DFT results

* BaLa2Se4 in I-42d: r²SCAN+rVV10 calculated minimum vertical gap between the valence and conduction bands 2.19 eV